First-principles data

Calculations on B19 AuCd (Pmma) with r2SCAN yield a density of 13.65 g/cm³, an energy above competing phases of -2 meV/atom, a cohesive energy of 2.46 eV/atom and a states at Fermi level of 0.25 per eV per atom. In experiments on AuCd (trigonal, P31m), the density is 14.02 g/cm³ (298 K, X-ray density, X-ray diffraction).
Calculations on CsSrAs (No. 189) with HSE06 yield a calculated least direct gap of 0.75 eV.
With r2SCAN+rVV10, we obtain for Sr₃SnTe₄ (No. 8) a volume of 36.2 Å³ per atom.
Calculations on ZrCuSiP (No. 129) with PBEsol, at 300 K with vibrations yield a volume at 300 K with vibrations by PBEsol of 14.97 Å³ per atom.
Calculations on Rb2Mg2HF5 (P4/mmm) with derived from r2SCAN and from harmonic phonons (PBEsol) yield a harmonic heat capacity per volume at 298 K by PBEsol of 2.54 MJ/(m³·K).
With r2SCAN, we obtain for LiBaSb (No. 194) a net moment of 0.00 μB per atom.
With r2SCAN, for the best-conducting or the mean polarisation, we obtain for Sc3SnC (Pm-3m) a photon energy at which transitions between bands give an ε2 of 1 for the best-conducting or the mean polarisation of 0.91 eV and an energy of the lowest plasmon for the best-conducting or the mean polarisation of 0.66 eV.
With r2SCAN's bands fitted to HSE06's (with spin-orbit coupling), we obtain for YP₅ (No. 11) (temperature: 300, bands: hse06, carriers: holes, doping: 19) a band gap of the bands used, in HSE06 with spin-orbit coupling of 0.70 eV.
With HSE06, we obtain for Sb₁₆O₂₃ (No. 113) a calculated band gap of 2.86 eV.
With DD-RSH-CAM with spin-orbit coupling, we obtain for Hf₂TiGeO₈ (No. 82) a calculated excess of the least direct gap over the band gap by DD-RSH-CAM of 0.35 eV.
With r2SCAN, we obtain for LiLuCu2P2 (P-3m1) a volume of 14.6 Å³ per atom.
With r2SCAN, we obtain for C15 LaRu₂ (No. 227) an energy of formation of -0.10 eV per atom.